{"formula": "amorphous AlN", "case": "reaction Al-N + H2 → Al-H + H-N of one molecule with one Al-N bond, at one 1.9 Å bond picked as typical, with the attacked Al bonded to 4 N, and the leaving N to 4 Al at angles of 112°, 116° and 121° to the bond, in the product", "xc": "r2SCAN+rVV10", "remark": "a learned potential made the glass; other bonds change too; the attacked bond doesn't fully break", "Bader charge on the attacked Al atom [e]": 2.42, "QTAIM charge of the leaving N atom [e]": -2.06, "partial charge (Bader) on the attacking H of the molecule [e]": -0.80, "Bader charge q(H) of the transferred atom [e]": 0.38}
{"formula": "polar orthorhombic (Pca21) HfO2 with Te on 3.12% of the cation sites", "case": "stress-free, one quasi-random Hf31TeO64 cell, uniform polarization reversal with the polar and spacer layers swapping roles", "xc": "r2SCAN+rVV10", "remark": "this method missed its lab check; real films switch at far lower fields", "intrinsic switching field from the maximum slope of the energy path, forward [MV/cm]": 16.9, "intrinsic coercive field from max. dE/dP along the path, backward switching [MV/cm]": 16.6}
{"formula": "InGaZnO4 in the amorphous phase", "case": "O atom (bonded to 2 In, 1 Ga and 1 Zn; 2.87 Å from the defect) at interstitial H (charge -1; as a hydroxyl; nearest metals Zn at 2.4 Å, Zn at 2.5 Å, In at 2.6 Å, Zn at 3.0 Å and Ga at 3.4 Å)", "xc": "HSE06 on r2SCAN geometries", "remark": "such values missed their lab check; a learned potential made the glass; metals trap two of the electrons, and in HSE06 such forms are almost never as stable as charge +1", "¹⁷O quadrupole coupling C_Q (eQV_zz/h) [MHz]": -3.69}
{"formula": "bare MgO(100) surface", "case": "surface Mg atom (bonded to 5 O, and to N of the adsorbate; 0.1 Å above the adsorbate-free surface's top heavy atom; one of 3 alike) beside intact adsorbed Zr(NEtMe)4, surface coverage 0.71 nm⁻²", "xc": "r2SCAN on r2SCAN+rVV10 geometries", "ground-state QTAIM charge of Mg [e]": 1.68, "Q_Bader of Mg (final state, incl. core-hole charge) [e]": 2.25, "full span of initial-state Mg 2p3/2 XPS shifts within the set of like atoms (highest − lowest) [eV]": 0.12}
{"formula": "bare Cu(111)", "case": "reaction [C5H4N]* + Ru(dmbd)(CO)3 → [C5H4N]Ru(dmbd)(CO)2* + CO (Ru(dmbd)(CO)3 = tricarbonyl(2,3-dimethylbutadiene)ruthenium) at a full inhibitor layer of pyridine (bound by pyridine → C5H4N* + ½ H2; 4.7 per nm²), less one molecule per cell,, 1.48 nm² cell, gas at 10 Pa", "xc": "transition-state theory on r2SCAN+rVV10", "remark": "not checked against measurements; from a constrained structure, not a true saddle; with estimated vibrations", "log₁₀ of the Arrhenius prefactor for the surface reaction starting from the adsorbed state, in s⁻¹, at 250 °C": 11.1, "log10 of the rate constant from the adsorbed state in s⁻¹ at 250 °C": -27.5}
{"formula": "gaseous MgI(OH)", "case": "name: hydroxoiodomagnesium", "xc": "binary-encounter-Bethe (BEB) theory on Hartree-Fock orbitals with an ωB97M-V threshold", "remark": "not checked against measurements", "total EI cross section (70 eV) [Å²]": 9.72, "total EI cross section (100 eV) [Å²]": 9.01, "total EI cross section (200 eV) [Å²]": 6.73, "total EI cross section (500 eV) [Å²]": 3.79, "total EI cross section (1000 eV) [Å²]": 2.26}
{"formula": "reaction of GaF3 with CH3OH to form Ga(CH3O)F2 and HF in the gas phase", "xc": "collision-limit rate theory on ωB97M-V//ωB97X-D3(BJ)", "remark": "this method missed its lab check on rates; no saddle was found, and the real rate may be far lower; the pair may be trapped as a complex", "base-10 logarithm of an upper limit to the limiting high-pressure rate constant k_∞ in cm³ molecule⁻¹ s⁻¹ at 100 °C": -11.8, "base-10 logarithm of an upper limit to the limiting high-pressure rate constant k_∞ in cm³ molecule⁻¹ s⁻¹ at 200 °C": -11.3, "base-10 logarithm of an upper limit to the limiting high-pressure rate constant k_∞ in cm³ molecule⁻¹ s⁻¹ at 300 °C": -10.9, "base-10 logarithm of an upper limit to the limiting high-pressure rate constant k_∞ in cm³ molecule⁻¹ s⁻¹ at 400 °C": -10.7}
{"formula": "native oxide of Co metal (wurtzite CoO(0001) model, 5.7 bridging OH groups per nm²)", "case": "reaction O-H* + Ru(EtCp)2 → O-Ru(EtCp)* + EtCpH (Ru(EtCp)2 = bis(ethylcyclopentadienyl)ruthenium) at a full inhibitor layer of butanethiol (bound by BuSH + OH* → C4H9S* + H2O; 5.7 per nm²), less one molecule per cell,, cell footprint 1.40 nm², gas pressure set to 10 Pa", "xc": "transition-state theory on r2SCAN+rVV10", "remark": "not checked against measurements; a structure isn't fully relaxed; from a constrained structure, not a true saddle; the final products' energy is unknown; with estimated vibrations", "log10 of the net rate per site in s⁻¹ at 150 °C, for this reaction in the absence of competing ones": -68.6, "log10 of the net rate per site in s⁻¹ at 250 °C, for this reaction in the absence of competing ones": -55.7, "log10 of the net rate per site in s⁻¹ at 350 °C, for this reaction in the absence of competing ones": -46.9}
{"formula": "the gas-phase reaction CoCp(cod) + H2 → CoH(cod) + CpH", "case": "cod: 1,5-cyclooctadiene", "xc": "transition-state theory on ωB97M(2)//PBE0-D3(BJ)", "remark": "not checked against measurements; the saddle lies below the separated products; far from the other functionals; a ground state's spin is unsure; the products need a change of spin; oxidative addition wasn't searched", "log10 k_eff (s⁻¹) per molecule at 100 Pa co-reactant pressure and 200 °C": -32.4, "log10 k_eff (s⁻¹) per molecule at 100 Pa co-reactant pressure and 300 °C": -25.1, "log10 k_eff (s⁻¹) per molecule at 100 Pa co-reactant pressure and 400 °C": -20.7}
{"formula": "sixth transition state in the aqueous cleavage of the Si-N bond of Si(NHSiH3)3-NH2 (a cluster model of silicon nitride) by water (helped by H3PO4)", "case": "3 further explicit waters, etchant at 1 mol/L, associative path; at this point: Si-N breaks", "xc": "B3LYP-D4/C-PCM", "Si–N_LG distance (LG: leaving group) [angstrom]": 2.629, "absolute value of the imaginary frequency [cm^-1]": 110}
{"formula": "the reaction CH2CH* + O* → C2H2* + OH* on Mo(321)", "xc": "harmonic transition-state theory on rev-vdW-DF2", "remark": "this method missed its lab check on barriers", "log10 of the forward rate constant in s⁻¹ at 200 °C, per site at unit coverages": 1.1, "log10 of the forward rate constant in s⁻¹ at 300 °C, per site at unit coverages": 3.2, "log10 of the forward rate constant in s⁻¹ at 400 °C, per site at unit coverages": 4.8, "common logarithm of the rate constant of the back reaction in s⁻¹ per site, at 300 °C and unit coverages": 1.8}
{"formula": "contact between two (111) faces of Al3Sc in the L12 structure with 8.1 fluorine atoms per square nanometer in between", "case": "layers from bottom to top, close-packed rows in parallel, the two leads related by a twin", "xc": "LAK + Landauer transport", "remark": "the same calculation in r2SCAN missed its lab check on sharp joins of pure metals; an idealized interface; a lower structure may exist", "RA product [fΩ m²]": 2.71, "average probability of electron reflection [%]": 59.4, "G/A (Landauer) [×10¹⁵ S/m²]": 0.2192}
{"formula": "Sn substituting for Al at the Σ3 (112)[1-10] symmetric tilt grain boundary in CsCl-type RuAl", "case": "one solute atom per 0.87 nm²", "xc": "PBEsol", "remark": "not checked against measurements", "solute-induced change in the work of separation per solute atom in the Rice-Wang model, lowest-energy site on either fracture surface (negative = embrittling) [eV]": -1.35}
{"formula": "an extra Cu atom in amorphous SiOCN with 11% H", "case": "charge 0, mean over cells' lowest sites", "xc": "r2SCAN", "remark": "the glass is a bond-switching model", "Cu Bader charge [e]": 0.26, "total magnetisation [μB]": 1}
{"formula": "bare Ru(0001)", "case": "surface Ru atom (bonded to H and 9 Ru, and to C of the adsorbate; 0.1 Å above the adsorbate-free surface's top heavy atom; one of 4 alike) beside reacted HfCp2Me2 (split into C11H13Hf (on Ru) and CH3 (on Ru)), coverage 0.99 per nm²", "xc": "r2SCAN ΔSCF on r2SCAN+rVV10 geometries", "remark": "its lab check passed, but had no case like this; other products may be lower", "Fermi-referenced Ru 3d5/2 XPS binding energy calibrated to a single measured peak [eV]": 279.71, "binding energy offset of the ruthenium 3d5/2 photoemission peak from the substrate's own peak [eV]": -0.28, "initial-state contribution to the Ru 3d5/2 core-level shift relative to the substrate peak [eV]": -0.24, "Ru 3d5/2 final-state shift vs. the substrate line [eV]": -0.04}
{"formula": "aqueous half-reaction [MoOF5(OH)]²⁻ + e⁻ ⇌ [MoOF5(OH)]³⁻", "xc": "ωB97M-V/SMD//B3LYP-D4 with no outer waters and a literature proton hydration energy", "remark": "this method missed its lab check; the method's mean absolute error on like measurements is 0.49 V", "standard-state reduction potential referenced to SHE [V]": -0.82}
{"formula": "HCl-adsorbed a-HfO2 (5.0 HCl/nm², initially bare surface)", "case": "1.20 nm² surface cell", "xc": "r2SCAN+rVV10", "remark": "a rebuilt layer, which a real surface needn't reach; from a provisional projection; one patch of a glass that a learned potential made", "mean Cl-Hf ICOHP for added Cl bonded to 2 Hf [eV]": -3.18, "ICOBI bond index of the Cl–Hf bonds, averaged over added Cl with Hf coordination number 2": 0.48}
{"formula": "B-tantala", "sg": "C2/c, No. 15", "case": "rhodium-on-tantalum substitution, under the most favourable growth conditions for the dopant, Δμ_Rh = -0.72 eV and Δμ_Ta = -8.07 eV relative to the elemental phases", "xc": "r2SCAN with HSE06 band edges", "remark": "not checked against measurements", "formation energy at the VBM for charge state +3 [eV]": -0.36, "formation energy at the VBM for charge state +2 [eV]": 0.13, "formation energy at the VBM for charge state +1 [eV]": 0.83, "formation energy at the VBM for charge state 0 [eV]": 2.14, "formation energy at the VBM for charge state -1 [eV]": 4.00, "formation energy at the VBM for charge state -2 [eV]": 6.16}
{"formula": "β-ZrF4(100) plus one ZrF4 formula unit", "case": "reaction Zr* + NH3(g) → Zr(NH3)* at the added Zr atom (originally bonded to 6 F), 1.54 nm² surface cell", "xc": "r2SCAN+rVV10", "remark": "not checked against measurements", "reaction energy of the ligand uptake step [eV]": -1.62}
{"formula": "wurtzite Al0.75Sc0.25N in which Zn replaces 12.5% of the cations and 4.17% of the N sites are left vacant for charge compensation", "case": "cell and ions relaxed to zero stress, single Al30Sc12Zn6N46 SQS cell", "xc": "r2SCAN+rVV10", "remark": "this method missed its lab check", "kt2 (electromechanical coupling) [%]": 18.3}
{"formula": "a-Al2O3 with F coverage of 7.2 nm⁻²", "case": "surface F atom (bonded to Al; 0.5 Å below the surface's top heavy atom; one of 2 alike)", "xc": "HSE06 ΔSCF on r2SCAN+rVV10 geometries", "remark": "its lab check passed, but had no case like this; one small patch, and a learned potential made the glass; the surface is metastable, as it has a lower form", "F 1s core ionization energy (vacuum-level reference, calibrated using one measured peak) [eV]": 690.48}
{"formula": "Al (aluminum)", "sg": "Fm-3m, No. 225", "case": "shear plane (110), shear direction [001], remaining stresses zero", "xc": "RPBE", "remark": "past the first instability in r2SCAN", "true shear stress at a shear strain of 21% [GPa]": 6.32, "true shear stress at a shear strain of 24.5% [GPa]": 6.96, "true shear stress at a shear strain of 28% [GPa]": 7.38, "true shear stress at a shear strain of 29.6% [GPa]": 7.43, "true shear stress at a shear strain of 31.5% [GPa]": 7.36, "true shear stress at a shear strain of 35% [GPa]": 6.91}
{"formula": "bimolecular oxidative-addition reaction between W(CO)5(g) and N2H4(g) producing W(NH2)2(CO)5(g)", "xc": "ωB97X-D3(BJ)", "remark": "a species has a lower, rearranged form", "Δ_rS(298 K, 1 bar) [J/(mol K)]": -158.1, "zero-point energy correction to the reaction enthalpy [kJ mol⁻¹]": -6.1}
{"formula": "Cl/Si(001)-(2×1) with ε∥ = −1.5%", "case": "reaction GeH4(g) + Cl* → H* + GeH3Cl(g) (exchange with a surface group; the two bonds swap partners) at a surface Si atom, 2.29 nm² surface cell", "xc": "transition-state theory on HSE06-D3(BJ)//r2SCAN+rVV10", "remark": "not checked against measurements", "log₁₀ of the rate of crossing the barrier from the gas, per free site, in s⁻¹, at p = 1 Torr and T = 400 °C": -8.4, "log₁₀ of the rate of crossing the barrier from the gas, per free site, in s⁻¹, at p = 1 Torr and T = 600 °C": -5.7, "log₁₀ of the rate of crossing the barrier from the gas, per free site, in s⁻¹, at p = 1 Torr and T = 800 °C": -4.0, "log₁₀ of the rate of crossing the barrier from the gas, per free site, in s⁻¹, at p = 1 Torr and T = 1000 °C": -2.8}
{"formula": "bare CoSi2(111) slab whose topmost trilayer is Si–Co–Si", "case": "surface Si atom (bonded to 3 Co and 2 Si, and to Cl and Hf of the adsorbate; level with the adsorbate-free surface's top heavy atom; one of 2 alike) beside intact adsorbed HfCl4, surface coverage 0.91 nm⁻²", "xc": "RPBE ΔSCF on r2SCAN+rVV10 geometries", "remark": "its lab check passed, but had no case like this; at best metastable, as a reacted form is lower", "Fermi-referenced Si 2p3/2 XPS binding energy calibrated to a single measured peak [eV]": 99.51, "binding energy offset of the silicon 2p3/2 photoemission peak from the substrate's own peak [eV]": 0.01}
{"formula": "the gas-phase reaction AlH2(vinyl) → AlH2 + vinyl", "xc": "CCSD(T)//PBE0-D3(BJ)", "remark": "not checked against measurements", "bond dissociation enthalpy at 298 K [kJ mol⁻¹]": 380.8}
{"formula": "an isolated pair of neutral C and Se atoms", "case": "lowest electronic state found, classical scattering by the repulsive part of the potential, by centre-of-mass energy", "xc": "scalar-relativistic MP2", "remark": "not checked against measurements", "transport cross section at 100 eV [Å²]": 2.35, "transport cross section at 300 eV [Å²]": 1.31, "transport cross section at 1000 eV [Å²]": 0.594, "transport cross section at 3000 eV [Å²]": 0.250}
{"formula": "D024 ZrPt3", "sg": "P63/mmc", "case": "r2SCAN structure", "xc": "LAK + Boltzmann transport with a constant mean free path", "remark": "not checked against measurements", "transverse Lorentz-force magnetoresistance Δρ/ρ (mean over three axes, B × MFP = 100 T nm) [%]": 1.5, "transverse Lorentz-force magnetoresistance Δρ/ρ (mean over three axes, B × MFP = 1000 T nm) [%]": 61, "longitudinal orbital MR (three-axis average, field × mean free path = 100 T nm) [%]": 0.32, "longitudinal orbital MR (three-axis average, field × mean free path = 1000 T nm) [%]": 6.1}
{"formula": "AlCl3 adsorbed on fluorinated wurtzite ZnO(0001), with 5.6 bridging F per nm²", "case": "coverage 0.92 per nm², intact", "xc": "r2SCAN+rVV10", "remark": "not checked against measurements; partly dissociated, with a bond stretched by over 18%; the slab has an unscreened polarization field; counts from the monomer, though the vapour can be largely dimers; at best metastable, as a reacted form is lower in r2SCAN+rVV10; a bond of the surface opens", "adsorption energy (negative if bound) [eV]": -3.68}
{"formula": "SiOCH, modeled as methylated amorphous SiO2 with 2.8 Si-CH3 and 1.4 OH per nm²", "case": "bis(ethylcyclopentadienyl)ruthenium adsorbed on a full inhibitor layer of butyltrihydroxysilane (bound by Si(nBu)(OH)3 → SiC4H11O3* + H*; 2.8 per nm²), 1.45 nm² supercell", "xc": "ωB97M-V//r2SCAN+rVV10", "remark": "not checked against measurements; one patch of a glass that a learned potential made; the slab may have a lower form", "molecular adsorption energy, E(surface + molecule) − E(surface) − E(molecule) [eV]": -0.91}
{"formula": "an O vacancy in a stack of amorphous Al2O3 between TaN(001) electrodes", "case": "3.9 Å from the electrode's outer plane at interface 1, in the amorphous Al2O3, at a site bonded to 4 Al, 8.0×10¹³ per cm²", "xc": "HSE06", "remark": "one site in one model; includes another atom's leaving its site; includes a wider rearrangement of the stack; not checked against measurements", "E_f(E_F,electrode) relative to molecular O2 [eV]": 6.10, "energy change on moving this site's O atom to the closer interface (negative if energetically favorable) [eV]": 1.05}
{"formula": "Si36N22C28H54 model of a-SiCN:H at 39 at% H", "case": "reaction Si-CH3 + H2O → Si-OH + CH4 of one molecule with one Si-CH3 bond, attack at the Si of one SiN2C2 unit, 1.87 Å bond picked for low saddle-point energy, leaving C attached to 3 H and 1 Si at 109°, 110° and 114° to this bond", "xc": "r2SCAN+rVV10", "remark": "not checked against measurements; the glass is a bond-switching model", "ΔE(free molecule + empty glass → pre-reaction complex) [eV]": -0.59}